DFT results

Task: estimate the ωB97M-V/C-PCM//B3LYP-D4 result for the wet-etch step in which H3PO4 in water breaks the Si-O bond of the SiO2 cluster model Si(OH)2F-OSiH3 (no additional explicit waters, 1 M etchant, associative pathway) (remark: this method missed its lab check; the change with temperature is unreliable).
Answer: log10 of the Eyring rate per bond in s⁻¹ (80 °C, 1 mol/L of etchant) 2.8 and log10 of the Eyring rate per bond in s⁻¹ (160 °C, 1 mol/L of etchant) 2.9

Q: What does LC-ωPBE-D3(BJ)/SMD//B3LYP-D4 give for the aqueous reaction of H3PO4 with SiF3–NHSiH3 (a molecular model of silicon nitride) to cleave the Si–N linkage (4 added explicit waters, c(etchant) = 1 mol/L, along the associative path) (remark: this method missed its lab check; the change with temperature is unreliable; another path, with a much lower barrier, may be taken instead; ωB97M-V's Si-N barriers are far below those from measured etch rates)?
A: The log10 of the Eyring rate per bond in s⁻¹ (80 °C, 1 mol/L of etchant) is 5.5 and the log10 of the Eyring rate per bond in s⁻¹ (160 °C, 1 mol/L of etchant) is 7.1.

Q: What does PBE0-D3(BJ)/SMD//B3LYP-D4 give for the silicon nitride wet-etch step in which two HF molecules cleave the Si-N bond of the model cluster Si(OH)2F-NHSiH3 in water (3 more waters included explicitly, 1 mol dm⁻³ etchant with its components already associated, proceeds associatively) (remark: this method missed its lab check; the change with temperature is unreliable; ωB97M-V's Si-N barriers are far below those from measured etch rates)?
A: The log10 of the Eyring rate per bond in s⁻¹ (80 °C, 1 mol/L of preassociated etchant) is 4.4.

Q: What does PBE0-D3(BJ)/SMD//B3LYP-D4 give for water-induced Hf–N bond breaking at an oxidized hafnium nitride surface under aqueous conditions (cluster model: Hf(OH)3-NHHf(OH)3) (hydrolysis in pure water, 3 additional explicit water molecules) (remark: this method missed its lab check; the change with temperature is unreliable; the metal has fewer neighbors than in many solids, so may react far more easily than its film; the metal may hold too few waters; ωB97M-V's barriers on metals are below measured ones; forms with a further bridge, which can be much lower, were left out)?
A: The log10 of the Eyring rate per bond in s⁻¹ (80 °C, in pure water) is 3.4 and the log10 of the Eyring rate per bond in s⁻¹ (160 °C, in pure water) is 4.9.

Task: estimate the PBE0-D3(BJ)/SMD//B3LYP-D4 result for aqueous Si-N scission with HF2⁻ as the etching species (SiF3-NHCH3 cluster for SiCN) (3 added explicit waters, c(etchant) = 1 mol/L, along the associative path) (remark: this method missed its lab check; the change with temperature is unreliable; ωB97M-V's Si-N barriers are far below those from measured etch rates).
Answer: log10 of the Eyring rate per bond in s⁻¹ (80 °C, 1 mol/L of etchant) 4.2

Q: What does r2SCAN-D4/SMD//B3LYP-D4 give for the aqueous cleavage of the Ge-Ge bond of Ge(OGeH3)(GeH3)2-GeH3 (a cluster model of germanium under its native oxide) by water (pure water, 3 explicit water molecules added, via the associative pathway) (remark: this method missed its lab check; the change with temperature is unreliable; ωB97M-V's barriers for Ge and SiGe are far above those from measured etch rates)?
A: The log10 of the Eyring rate per bond in s⁻¹ (80 °C, in pure water) is -8.4 and the log10 of the Eyring rate per bond in s⁻¹ (160 °C, in pure water) is -6.1.

Q: What does LC-ωPBE-D3(BJ)/SMD//B3LYP-D4 give for the aqueous cleavage of the Si-O bond of Si(OSiH3)(OH)2-OSiH3 (a cluster model of SiO2) by H3PO4 (1 further explicit water, etchant at 1 mol/L, associative path) (remark: this method missed its lab check; the change with temperature is unreliable)?
A: The log10 of the Eyring rate per bond in s⁻¹ (80 °C, 1 mol/L of etchant) is -0.4 and the log10 of the Eyring rate per bond in s⁻¹ (160 °C, 1 mol/L of etchant) is -0.1.

Task: estimate the PBE0-D3(BJ)/SMD//B3LYP-D4 result for the wet-etch step in which HCl in water breaks the In-O bond of the In2O3 cluster model InCl2(H2O)-OIn(OH)2(H2O) (route starting with metal binding of the new group, in 1 M pre-associated etchant with 3 extra explicit solvent waters) (remark: this method missed its lab check; the change with temperature is unreliable; the metal has fewer neighbors than in many solids, so may react far more easily than its film; the metal may hold too few waters; ωB97M-V's barriers on metals are below measured ones; forms with a further bridge, which can be much lower, were left out).
Answer: log10 of the Eyring rate per bond in s⁻¹ (80 °C, 1 mol/L of preassociated etchant) 7.9